DFT results

Q: What does RPBE ΔSCF on r2SCAN+rVV10 geometries give for a Zr atom (bonded to 4 Cl, and to 4 W of the surface) of intact adsorbed ZrCl4 on clean W(110) surface (coverage 0.88 per nm²) (remark: its lab check passed, but had no case like this; partly dissociated, with a bond stretched by over 18%; its calibration, in a metal, may not carry over; less sure for a transition metal in a compound)?
A: The core-level Zr 3d5/2 binding energy (from the Fermi level, calibrated to one measured line) is 179.60 eV.

Q: What does r2SCAN ΔSCF on r2SCAN+rVV10 geometries give for a Zr atom (in C6H18N3Zr; bonded to 3 N, and to 3 O of the surface) of the adsorbed product of the step O-H* + Zr(NMe2)4 → O-Zr(NMe2)3* + HNMe2 on hydroxylated m-ZrO2(001) slab with 7.5 bridge-bonded OH per nm² of surface (coverage 0.93 per nm²) (remark: its lab check passed, but had no case like this; its calibration, in a metal, may not carry over; the product may have lower forms; less sure for a transition metal in a compound)?
A: The core-level Zr 3d5/2 binding energy (from the vacuum level of the adsorbate-free surface, calibrated to one measured line) is 185.64 eV.